DFT results

- Cd3ZnSe3Te [Pm], In substituting for Zn, 1 in 4: r2SCAN+D3(BJ)+SOC (remark: doubtful: it includes the strain energy of another functional's geometry) substitution energy 1.28 eV